Task: estimate the r2SCAN meta-GGA result for HfWO4 (P4/mmm, No. 123).
Answer: energy of formation -2.67 eV per atom